DFT results

r2SCAN run on triclinic Cu2 Mg1 Zn10 (P-1), neutral Cu vacancy, supercell size: 26 atoms finished: electronic density of states near the Fermi level (within about 0.4 eV) = 0.287 states/eV per atom
r2SCAN run on trigonal As1 Ga2 In2 N3 (P3m1), Ge replacing As, substitution level 1/4 finished: electronic density of states near the Fermi level (within about 0.4 eV) = 0.083 states/eV per atom
AM05 run on orthorhombic O1 Ti3 Zn1 (Cmcm) finished: electronic density of states near the Fermi level (within about 0.4 eV) = 0.745 states/eV per atom
LDA run on monoclinic ordered Ta0.25Nb0.75As0.25P0.75 (Cm), Sb replacing P (site 5 of 6), substitution level 1/12 finished: electronic density of states near the Fermi level (within about 0.4 eV) = 0.281 states/eV per atom
HSE06 run on Sc8Si3Te4Se (R-3m), Mo substituting for Sc (next to 3 Si and 3 Te), 1 in 16 finished: electronic density of states near the Fermi level (within about 0.4 eV) = 0.291 states/eV per atom
HSE03 run on hcp In (P63/mmc) finished: electronic density of states near the Fermi level (within about 0.4 eV) = 0.440 states/eV per atom
r²SCAN+rVV10 run on trigonal Mn1 Te2 (P-3m1) finished: electronic density of states near the Fermi level (within about 0.4 eV) = 0.377 states/eV per atom, near-E_F spin polarization = 63.23 %, maximum spin magnetic moment on a single atom = 3.765 Bohr magnetons; vs lab value: Mn1 Te2 (cubic, Pa-3): ordered moment 5 μB (for Mn, 4.2 K)
r²SCAN+D3(BJ) run on rhombohedral Al7 Au3 Ca1 (R-3c), neutral Ca vacancy, supercell size: 44 atoms finished: electronic density of states near the Fermi level (within about 0.4 eV) = 0.336 states/eV per atom
HSE06 run on rhombohedral Ir3 Y2 Zn1 (R-3m), Rh replacing Ir, substitution level 1/12 finished: electronic density of states near the Fermi level (within about 0.4 eV) = 0.502 states/eV per atom
HISS run on hexagonal Al3 Zn4 (P63/m), neutral Zn vacancy (next to 3 Al and 9 Zn), supercell size: 28 atoms finished: electronic density of states near the Fermi level (within about 0.4 eV) = 0.303 states/eV per atom
r2SCAN run on tetragonal Cu8 Ga2 Gd1 Sc1 (P-4m2) finished: electronic density of states near the Fermi level (within about 0.4 eV) = 0.211 states/eV per atom, near-E_F spin polarization = -4.24 %, maximum spin magnetic moment on a single atom = 6.813 Bohr magnetons
r2SCAN run on monoclinic Hf1 Nb1 Zn8 Zr2 (Cm), neutral Zr vacancy (next to 1 Nb, 12 Zn and 3 Zr), supercell size: 36 atoms finished: electronic density of states near the Fermi level (within about 0.4 eV) = 0.754 states/eV per atom
PBEsol run on rhombohedral S2 Se1 Y4 (R-3m), P replacing S, substitution level 1/8 finished: electronic density of states near the Fermi level (within about 0.4 eV) = 0.584 states/eV per atom
r2SCAN run on bcc Na finished: electronic density of states near the Fermi level (within about 0.4 eV) = 0.471 states/eV per atom
optB88-vdW run on monoclinic Pt2 Se4 Te2 V1 (C2/m), I replacing Te, substitution level 1/6 finished: electronic density of states near the Fermi level (within about 0.4 eV) = 0.526 states/eV per atom, near-E_F spin polarization = 53.52 %, total spin magnetic moment of the cell = 5.173 Bohr magnetons, maximum spin magnetic moment on a single atom = 1.953 Bohr magnetons
PBEsol run on monoclinic Ge4 Ni7 Pd1 (Pm), Cu replacing Ni (site 2 of 7), substitution level 1/14 finished: electronic density of states near the Fermi level (within about 0.4 eV) = 0.462 states/eV per atom